Simulation summary

Cu₂MgTi (P4/mmm), (110) facet, thickness t = 8.8 Å | PBE | ⟨d_NN⟩: 2.571 angstrom | geometric slab thickness excluding atomic radii: 6.952 angstrom | separation of the closest pair of atoms: 2.510 angstrom
iron palladium (R-3m), (11-20) facet, thickness t = 4.0 Å | PBEsol (remark: doubtful: differences from other cells or methods may come from unequal k-meshes, smearings or other settings) | maximum spin magnetic moment on a single atom: 2.975 Bohr magnetons